Y<sub>3</sub>InAs<sub>2</sub>Te<sub>2</sub> [R3m]; DFT (r2SCAN); magnetization M 0.0 μB per atom
Cu<sub>2</sub>Si<sub>2</sub>As<sub>2</sub>SeS [Pm]; DFT (r2SCAN); magnetization M 0.0 μB per atom
CuSb(PO4)2 [C2/m]; DFT (r2SCAN); magnetization M 0.0 μB per atom
Pb2InTe2Br [Cmcm]; r²SCAN+rVV10; magnetization M 0.0 μB per atom
Ti3WC3N [Pm-3m]; DFT (r2SCAN); magnetization M 0.0 μB per atom
CeSi<sub>2</sub> [P6/mmm]; DFT (r2SCAN); magnetization M 0.0 μB per atom
Ge<sub>20</sub>Sb<sub>3</sub>I<sub>4</sub> [Pm-3n]; r²SCAN+rVV10; magnetization M 0.0 μB per atom
LaTh<sub>3</sub>Al<sub>8</sub> [P6/mmm]; DFT (r2SCAN); magnetization M 0.0 μB per atom
Ba<sub>2</sub>InAlO<sub>5</sub> [Imma]; hybrid DFT (HSE06); magnetization M 0.0 μB per atom
TeO<sub>3</sub> [Im-3]; DFT (r2SCAN); magnetization M 0.0 μB per atom
Co<sub>2</sub>Si<sub>3</sub>Te<sub>3</sub> [R-3]; r²SCAN+rVV10; magnetization M 0.0 μB per atom
BaHf<sub>12</sub>P<sub>15</sub> [P-62m]; DFT (r2SCAN); magnetization M 0.0 μB per atom
Nb<sub>15</sub>O<sub>37</sub> [C2/m]; DFT (r2SCAN); magnetization M 0.0 μB per atom
Ti<sub>12</sub>GeW<sub>2</sub>O<sub>32</sub> [C2]; r²SCAN+rVV10; magnetization M 0.0 μB per atom
K<sub>2</sub>Y<sub>2</sub>PtTiO<sub>8</sub> [P2<sub>1</sub>]; DFT-PBEsol; magnetization M 0.0 μB per atom
TlNbF<sub>8</sub> [P-1]; r²SCAN+rVV10; magnetization M 0.0 μB per atom
K2CaSnO4 [C2/m]; hybrid DFT (HSE06); magnetization M 0.0 μB per atom
K3DySc2O6 [I-42d]; hybrid DFT (HSE06) (remark: 4f moments left out); magnetization M 0.0 μB per atom
KScSe2 [P63/mmc]; hybrid DFT (HSE06); magnetization M 0.0 μB per atom
RuPdSi<sub>2</sub> [P2<sub>1</sub>]; DFT (r2SCAN); magnetization M 0.0 μB per atom
YScS<sub>3</sub> [Fddd]; DFT (r2SCAN); magnetization M 0.0 μB per atom
Mg2FeIr2 [C2/m]; DFT (r2SCAN); magnetization M 0.0 μB per atom
MgB<sub>4</sub> [Pnma]; DFT (r2SCAN); magnetization M 0.0 μB per atom
calcite-type GaBO<sub>3</sub>; r²SCAN0; magnetization M 0.0 μB per atom